Simulation summary

Compound  System  Theory  Remark  Result
clean Si(111)-2×2 with adatoms  reaction Si3H8(g) → SiH(SiH3)2* + H* (dissociative adsorption; SiH(SiH3)2 goes to the Si adatom and H to the Si rest atom) at an adatom and the nearest rest atom (bare Si and bare Si), 1.54 nm² cell  HSE06-D3(BJ)//r2SCAN+rVV10  its k-points omit Γ, so the gap may be too wide  theoretical energy gap of the unreacted thin slab including surface states 1.11 eV; vacuum-referenced highest occupied level of the unreacted slab -5.26 eV; E_LUMO − E_vac of the slab before reaction -4.16 eV; theoretical band gap of the thin slab at the transition state (surface states included) 0.88 eV; theoretical band gap Eg of the thin slab with its surface states in the product-adsorbed configuration 1.00 eV
(111) surface of germanium with every outermost atom terminated by a single fluorine atom  etch step (*Ge)3GeF + H(g) → (*Ge)2GeHF + *Ge• (H• breaking the Ge-Ge back bond), 1.25 nm² supercell  HSE06-D3(BJ)//r2SCAN+rVV10  its electronic state is in doubt; its k-points omit Γ, so the gap may be too wide  theoretical energy gap Eg of the thin slab with its surface states after reaction, before product desorption 0.52 eV
hydrogen-passivated Si₀.₅Ge₀.₅(100)-2×1 surface with a single H bonded to every dimer atom  etch step (*Ge)(*Si)(*SiH)GeF + HF(g) + H2O(g) → (*Ge)(*Si)GeF2 + *SiH2 + H2O(g) (HF breaking the Ge-Si dimer bond, with H2O as the proton's relay), Ge centre, starting bond lengths Ge–F 1.77 Å, Ge–Si 2.40 Å, Ge–Si 2.46 Å, Ge–Ge 2.44 Å, 2.46 Å bond cleaved, surface area per cell 1.22 nm²  HSE06-D3(BJ)//r2SCAN+rVV10  its k-points omit Γ, so the gap may be too wide; one random arrangement of the alloy  theoretical E_gap (thin slab, incl. surface states, before reaction) 2.03 eV; vacuum-aligned HOMO level of the starting slab -5.60 eV; vacuum-aligned LUMO level of the starting slab -3.56 eV; theoretical thin-slab band gap including surface states at the transition state 2.05 eV; theoretical thin-slab band gap including surface states after the reaction step and removal of any gaseous product 2.13 eV; slab HOMO energy vs. vacuum after reaction, with any gas-phase product removed -5.65 eV
hydroxylated α-Al₂O₃(0001) surface bearing 15.3 bridging OH per nm²  reaction O-H* + O-Ta(OH)4* → (O)2Ta(OH)3* + H2O (condensation; following O-H* + TaCl5 → O-TaCl4* + HCl and then O-TaCl4* + H2O → O-TaCl3(OH)* + HCl and then O-TaCl3(OH)* + H2O → O-TaCl2(OH)2* + HCl and then O-TaCl2(OH)2* + H2O → O-TaCl(OH)3* + HCl and then O-TaCl(OH)3* + H2O → O-Ta(OH)4* + HCl; the grafted Ta is bonded to one O and two OH of the surface), 1.37 nm² surface cell  r2SCAN+rVV10  -  theoretical energy gap of the unreacted thin slab including surface states 4.97 eV; theoretical band gap of the thin slab at the transition state (surface states included) 4.81 eV; theoretical thin-slab band gap including surface states after the reaction and removal of any gaseous product 4.72 eV
SiO₂ (amorphous, F coverage 4.1 nm⁻²)  etch step (*O)SiF3 + ClF3(g) → *OClF2 + SiF4(g) (ClF3 breaking the last Si-O back bond; once the site has reacted with 1 HF), surface Si with pre-reaction bonds to F of 1.56, 1.57 and 1.57 Å and to O of 1.61 Å, of which the 1.61 Å one breaks, lateral cell area 1.45 nm²  HSE06-D3(BJ)//r2SCAN+rVV10  one edge is a state of the slab's back; one patch of a glass that a learned potential made; one site of one small amorphous model; the surface is metastable, as it has a lower form  theoretical thin-slab band gap including surface states after the reaction step and removal of any gaseous product 4.52 eV; slab HOMO energy vs. vacuum after reaction, with any gas-phase product removed -9.49 eV
hydroxyl-covered wurtzite ZnO(0001) bearing 5.6 μ-OH per nm²  etch step *Zn + *OH + HF(g) + NH3(g) → *Zn-F + H2O(g) + NH3(g) (HF turning OH into H2O, with NH3 as the proton's relay), 1.08 nm² supercell  HSE06-D3(BJ)//r2SCAN+rVV10  the polar slab has an unscreened field; the saddle covers only a later part of the step  theoretical thin-slab band gap including surface states at the transition state 2.89 eV
β-Si₃N₄(0001) terminated with 6.0 NH₂ and 6.0 NH groups per nm²  reaction N-H* + SiMe2(OMe)2 → N-SiMe2(OMe)* + MeOH (first ligand exchange), 1.50 nm² surface cell  HSE06-D3(BJ)//r2SCAN+rVV10  -  theoretical energy gap of the unreacted thin slab including surface states 4.14 eV; vacuum-referenced highest occupied level of the unreacted slab -4.87 eV; E_LUMO − E_vac of the slab before reaction -0.73 eV; theoretical band gap of the thin slab at the transition state (surface states included) 4.36 eV; theoretical thin-slab band gap including surface states after the reaction and removal of any gaseous product 4.13 eV; slab HOMO energy vs. vacuum after reaction (any gas-phase product removed) -4.82 eV
amorphous Si2N2O with 1.7 NH2, 3.4 OH and 3.4 NH per nm²  etch step (*NH)(*O)Si(OH)2 + H2O(g) + H2O(g) → (*O)Si(OH)3 + *NH2 + H2O(g) (H2O breaking the Si-N back bond, with a second H2O as the proton's relay; once the site has reacted with 1 H2O), at the Si that starts bonded to O at 1.62, O at 1.63, O at 1.66 and N at 1.71 Å, whose 1.71 Å bond breaks, 1.18 nm² cell  HSE06-D3(BJ)//r2SCAN+rVV10  its edge-sharing tetrahedra may be unusually reactive; one patch of a glass that a learned potential made; one site of one small amorphous model; the surface is metastable, as it has a lower form  theoretical thin-slab band gap including surface states after the reaction step and removal of any gaseous product 5.08 eV; slab HOMO energy vs. vacuum after reaction, with any gas-phase product removed -6.13 eV; lowest unoccupied energy level of the slab relative to vacuum after the reaction step and removal of any gaseous product -1.05 eV
unpassivated AlN(101̄0) surface  etch step CHF3(g) → CF2 (near the surface, with no covalent bond to it) + F (on 1 Al) + H (on 1 N) (CHF3 breaking its C-F bond), 0.93 nm² supercell  r2SCAN+rVV10  other bonds change too  theoretical thin-slab band gap including surface states at the transition state 3.14 eV
4H-SiC(0001) with a monolayer of H (one on each outermost Si atom)  etch step (*C)3Si• + NF3(g) → (*C)3SiF + NF2(g) (the dangling bond taking F from NF3), 0.98 nm² supercell  HSE06-D3(BJ)//r2SCAN+rVV10  on the hexagonally stacked one of this polytype's two terraces  theoretical E_gap (thin slab, incl. surface states, before reaction) 2.21 eV; vacuum-aligned HOMO level of the starting slab -5.63 eV; vacuum-aligned LUMO level of the starting slab -3.42 eV; theoretical thin-slab band gap including surface states at the transition state 1.93 eV; theoretical thin-slab band gap including surface states after the reaction step and removal of any gaseous product 3.42 eV; slab HOMO energy vs. vacuum after reaction, with any gas-phase product removed -6.71 eV
bare ZrO₂(1̄11) in the monoclinic phase  reaction ZnEt2 → ZnEt* + Et* (dissociative adsorption), 1.33 nm² surface cell  r2SCAN+rVV10  -  theoretical energy gap of the unreacted thin slab including surface states 4.16 eV; theoretical band gap Eg of the thin slab with its surface states in the product-adsorbed configuration 2.62 eV
hydroxylated m-HfO₂(1̄11) slab carrying 2.3 terminal OH and 2.3 bridging OH groups per square nanometre  reaction O-H* + SnCl4 → O-SnCl3* + HCl (first ligand exchange), 1.31 nm² surface cell  HSE06-D3(BJ)//r2SCAN+rVV10  -  theoretical energy gap of the unreacted thin slab including surface states 5.93 eV; vacuum-referenced highest occupied level of the unreacted slab -7.75 eV; E_LUMO − E_vac of the slab before reaction -1.82 eV; theoretical thin-slab band gap including surface states after the reaction and removal of any gaseous product 5.04 eV; slab HOMO energy vs. vacuum after reaction (any gas-phase product removed) -8.35 eV; energy of the slab's lowest unoccupied state relative to the vacuum level after reaction and removal of any gas-phase product -3.30 eV
clean AlN(11-20)  neutral Be atom on Al's site, 1.07 nm² cell  HSE06-D3(BJ)//r2SCAN+rVV10  includes a rearrangement of the surface; its electronic state is in doubt; its k-points omit Γ, so the gap may be too wide  theoretical gap of the thin slab with its surface states (with Be in the third atomic layer) 0.50 eV; highest occupied level of the slab (with Be in the third atomic layer, relative to vacuum) -5.91 eV; lowest unoccupied level of the slab (with Be in the third atomic layer, relative to vacuum) -5.41 eV